{"compound": "Sr2Nb5O9", "space_group": "P4/mmm", "method": "r²SCAN, with independent particles", "thin-film extinction coefficient (k) at λ = 248 nm": 1.00, "refractive index n of the film at 248 nm": 2.33}
{"compound": "tetragonal TiTa₂W₃Ru₃Sn", "space_group": "P4/nmm, #129", "method": "r²SCAN, with independent particles", "thin-film extinction coefficient (k) at λ = 248 nm": 2.95, "refractive index n of the film at 248 nm": 2.54}
{"compound": "SrCa2PbTe4", "space_group": "P4/mmm", "method": "r²SCAN+rVV10 with the gap of HSE06, with independent particles", "thin-film extinction coefficient (k) at λ = 248 nm": 1.90, "refractive index n of the film at 248 nm": 2.46}
{"compound": "orthorhombic BaIr₂B₂", "space_group": "Fddd, #70", "method": "r²SCAN, with independent particles", "thin-film extinction coefficient (k) at λ = 248 nm": 1.68, "refractive index n of the film at 248 nm": 2.12}